Computed values

Within r2SCAN, (111) cleavage through a layer of interstitial He in Si [Fd-3m, cubic] (1.95 He per nm² or 1 per 4 primitive cells of the plane, neutral cell, cut between atomic planes 2.36 Å apart, with He on the relaxed surface after cleaving) (remark: may depend on the slab's thickness; may be a surface state) is found to have an ionization energy from the highest occupied level of the He-containing surface of 4.96 eV. Within r2SCAN, the (110) face of PbS [Fm-3m, cubic] (16.9 Å slab, relaxed in the 1×1 cell, cut between atomic planes 2.11 Å apart, with Pb and S outermost on both sides) (remark: may depend on the slab's thickness; may be a surface state) is found to have an E_vac − E_HOMO of 4.69 eV. Cleavage through a sheet of interstitial H in the (111) plane of C [Fd-3m] (18.24 H per nm² or 1 per primitive cell of the plane, neutral cell, cut between atomic planes 1.54 Å apart, with H on the relaxed surface after cleaving) was studied in r2SCAN (remark: may be a surface state), where its ionization energy from the highest occupied level of the H-containing surface equals 2.35 eV. Within r2SCAN, the (10-11) face of Si3N4 [P63/m, hexagonal] (β-Si3N4-type structure, 15.9 Å slab, relaxed in the 1×1 cell, cut between atomic planes 0.26 Å apart, with N outermost on both sides) (remark: may depend on the slab's thickness; may be a surface state) is found to have an E_vac − E_HOMO of 6.17 eV.